At the SevenNet-0 (machine-learned potential) level, BaAl2PbO6 (R-3, No. 148) shows a volume of 15.3 Å³ per atom.

At the PET-OMAD-S (machine-learned potential) level, HfScZn4 (P63mc, No. 186) shows a volume of 15.9 Å³ per atom.

At the PET-OMat-S (machine-learned potential) level, ScRhPtSn (I-4m2, No. 119) shows a formation energy of -0.88 eV per atom.

According to LDA, La8Y2Sb2SeS3 (C2/m, No. 12) has a theoretical band gap of 0.00 eV.

According to MACE-MPA-0 (machine-learned potential), RbIrBiO6 (P312) has a lowest optical phonon at the zone centre (negative if imaginary) of 44.73 cm⁻¹.

At the GGA-PBEsol level, CoAuInSb (P2/m) shows a formation energy of -0.04 eV per atom.

According to LDA, ZnBr2 (P-3m1) has a theoretical band gap of 2.82 eV.

According to r²SCAN, Mg2Ni3Si Laves phase (uniaxial [0001] strain of -2%) has a theoretical band gap of 0.00 eV.